Computed values

gas-phase reaction Hf(N(CH3)2)3Cp + Si(OH)(NH2)3 → Hf(OSi(NH2)3)(N(CH3)2)3 + CpH, second reactant: a molecular model of a silanol on nitride; surface modeled: silicon nitride
functional: r2SCAN-D4//ωB97X-D3(BJ)
remark: not checked against measurements; the new group bends back onto the metal, which a surface may not allow
enthalpy of reaction at 298 K: -15.3 kJ/mol

monoclinic Ga$_{2}$O$_{3}$, N$_\text{i}$ center, charge 0, at a 3-fold site of O, C1 symmetry, local vibrational mode: the only one, mainly a stretch of O-N
functional: PBEsol at r2SCAN's lattice
remark: its lab check passed, but had no case like this
harm. freq.: 1250 1/cm

Rh in Fm$\bar{3}$m, No. 225, Zr solute substituting for Rh at the 60° dislocation with Burgers vector 1/2⟨110⟩, dislocation with b = 1/2⟨110⟩ lying along ⟨110⟩ in the (111) slip plane, defect–image distance 8.0 Å along the line
functional: RPBE on PBEsol geometries
remark: the same calculation in r2SCAN missed its lab check in other metals
defect–dislocation interaction energy, with attraction counted as positive: 0.66 eV

amorphous InGaZnO$_{4}$ cooled from the melt at 3 K/ps, In atom (bonded to 6 O; 2.61 Å from the defect) at interstitial H (charge +1; as a hydroxyl; nearest metals Zn at 2.4 Å, Zn at 2.5 Å, In at 2.6 Å, Ga at 2.9 Å and In at 3.0 Å)
functional: HSE06 on r2SCAN geometries
remark: such values missed their lab check, which had only other elements; a learned potential made the glass; includes a lasting rearrangement of the glass
¹¹⁵In nuclear quadrupole coupling constant (C_Q): 214 MHz

SiC (polytype 4H, P63mc) with 7.6×10²⁰ cm⁻³ of As impurities at 1.56% occupancy of the Si sublattice, r2SCAN cell dimensions of the dopant-free crystal, periodic neutral dopants, k site 4-fold coordinated by C, local point group 3m, spin-orbit effects excluded
functional: HSE06 on r2SCAN geometries
remark: this method missed its lab check; another form is close in energy, and other methods may prefer it
electron optical mass (pristine host, rigid-band model, same carrier concentration): 0.412 m_0
unscreened free-carrier plasma energy from rigid filling of the undoped host's conduction bands to the same electron concentration: 1.59 eV

aqueous cleavage of the Al-O bond of [Al(OH)3-OSi(OH)3]⁻ (a cluster model of a silicate of Al) by HF with H3O⁺, with 3 extra waters treated explicitly, 1 mol L⁻¹ preassembled etchant, metal first coordinates the incoming group
functional: r2SCAN-D4/SMD//B3LYP-D4
remark: this method missed its lab check; includes the metal's uptake of water; the metal may hold too few waters; forms with a further bridge, which can be much lower, were left out
Gibbs free energy of the reactant complex relative to the separated reactants at 25 °C: -48.5 kJ/mol
ΔG‡(TS1) vs. separated reactants (Al–F formation, 25 °C): -17.5 kJ/mol
relative free energy ΔG of IM1 at 25 °C (bond still intact, new ligand other than water at the metal centre, separated reactants taken as zero): -79.1 kJ/mol
second-intermediate free energy referenced to the free reactants (bond not yet broken, entering group other than water bonded to the metal, 25 °C): -53.5 kJ/mol
G$_{rel}$ of the 3rd TS (Al-O bond-breaking step, T = 25 °C, zero at isolated reactants): -37.9 kJ/mol
relative free energy of the product complex (PC) at 25 °C, with the sum of the isolated reactants set to zero: -64.7 kJ/mol

MoH(EtCp) adsorbed on Mo(110)
functional: r2SCAN+rVV10//rev-vdW-DF2
remark: the same calculation in rev-vdW-DF2 missed its lab check
E$_{form}$ (ref. Mo(s), CH$_{4}$(g), H$_{2}$(g)): 5.50 eV

pristine iridium (111) substrate, C atom (bonded to 3 H and N; one of 8 alike) of intact adsorbed Ti(NMe2)4, coverage = 0.98/nm2
functional: r2SCAN ΔSCF on r2SCAN+rVV10 geometries
remark: not checked against measurements
C 1s binding energy shift with respect to C bound to 3 H and one N in gas-phase TDMAT (work function of the adsorbate-free surface added): -0.10 eV
initial-state part of the C 1s shift (relative to C bonded to 3 H and N in gaseous Ti(NMe2)4, after adding the adsorbate-free surface's work function): 2.13 eV
final-state (screening) part of the C 1s shift (relative to C bonded to 3 H and N in gaseous Ti(NMe2)4, after adding the adsorbate-free surface's work function): -2.23 eV

gaseous MoO2H⁺, triplet, rearranged, cation of: hydridodioxomolybdenum
functional: ωB97X-D3(BJ)
E$_{ZPE}$: 0.434 eV

a-In-Zn-O (cation ratio In:Zn = 1:3), O atom (bonded to 1 In and 3 Zn at 1.91 to 2.11 Å), sample 4, generated by quenching, no defect introduced
functional: DFT (r2SCAN)
remark: such values missed their lab check; a learned potential made the glass
nuclear quadrupole coupling constant C_Q of ¹⁷O: -1.20 MHz
electric field gradient asymmetry parameter: 0.31

bare Al(111), surface Al atom (bonded to 9 Al, and to Cl of the adsorbate; 0.2 Å above the adsorbate-free surface's top heavy atom; one of 2 alike) beside intact adsorbed SiH2Cl2, coverage 0.91 per nm²
functional: r2SCAN ΔSCF on r2SCAN+rVV10 geometries
remark: its lab check passed, but had no case like this; partly dissociated, with a bond stretched by over 18%; at best metastable, as a reacted form is lower
aluminum 2p3/2 electron binding energy below the Fermi level after calibration against a single experimental peak: 73.06 eV
Al 2p3/2 CLS relative to the substrate component: 0.41 eV
initial-state component of the Al 2p3/2 binding energy shift with respect to the substrate line: 0.39 eV
final-state (screening) contribution to the Al 2p3/2 binding energy shift from the substrate line: 0.02 eV

a-In–Ga–Zn–O with cation ratio In:Ga:Zn = 2:1:2, O atom (bonded to 2 In, 1 Ga and 1 Zn; to 1 In, 1 Ga and 2 Zn without the defect; 3.28 Å from the defect) at interstitial H (charge -1; as a hydroxyl; nearest metals Ga at 2.4 Å, Zn at 2.4 Å, Zn at 2.6 Å, Zn at 2.7 Å and Zn at 2.9 Å)
functional: DFT (r2SCAN)
remark: not checked against measurements; a learned potential made the glass; metals trap two of the electrons, and in HSE06 such forms are almost never as stable as charge +1; includes a lasting rearrangement of the glass; without the cell's charged background, about 0.2 eV higher per unit of positive charge; with the core hole its sign may differ
O 1s binding energy shift in the initial-state approximation, relative to the O mean in the pristine film: -0.20 eV
O 1s BE shift (initial state only, same atom, defective minus pristine): -0.56 eV

In_Si–H complex near the Si(001)/SiO$_{2}$ interface, 3.6 Å from interface 1 on the Si side
functional: DFT (r2SCAN)
remark: one site in one model; not checked against measurements
ΔE$_{pass}$ (molecular H$_{2}$ reference, E$_{F}$ at Si midgap, negative if exothermic): 0.23 eV

perovskite-type BaTiO$_{3}$, Amm2 phase, (001) film biaxially strained by +1%, pseudocubic setting with a ≤ b
functional: PBEsol on r2SCAN+rVV10 geometries
remark: this method missed its lab check
electronic contribution to the permittivity along a: 5.71
high-frequency dielectric constant along b: 5.71
cc component of the high-frequency dielectric tensor ε$_{∞}$: 6.26

gas-phase electron-impact dissociative ionization Mo(C$_{4}$H$_{6}$)(CO)$_{2}$ + e⁻ → CO⁺ + Mo(C$_{4}$H$_{6}$)(CO) + 2e⁻, ligand: butadiene
functional: PBE0-D3(BJ)//ωB97X-D3(BJ)
remark: not checked against measurements
thermochemical threshold at 0 K: 16.04 eV

rutile IrO$_{2}$
functional: r2SCAN with spin–orbit coupling + Boltzmann transport
remark: the same calculation in r2SCAN missed its lab check
phonon-limited electron mean free path at 295 K along the a axis, calculated as ρλ divided by the phonon-limited resistivity: 11.7 nm
phonon-limited electron mean free path at 295 K along the c axis, calculated as ρλ divided by the phonon-limited resistivity: 9.83 nm
current-weighted electron MFP along a at 295 K: 13.4 nm
λ$_{e}$ along c (current-weighted, T = 295 K): 10.4 nm